Computed values

DFT-PBEsol predicts that Ca6PAs3 (R-3m) has an elastic stiffness constant C13 of 28.45 GPa, an elastic stiffness constant C33 of 69.89 GPa and an elastic stiffness constant C44 of 19.57 GPa.